ordered LuAl₀.₅Ga₀.₅O₃ (#146) | HSE06 (remark: doubtful: it includes the strain energy of another functional's geometry) | alloy formation enthalpy from the R32 parent compounds LuAlO₃ and LuGaO₃: -2.510 meV atom⁻¹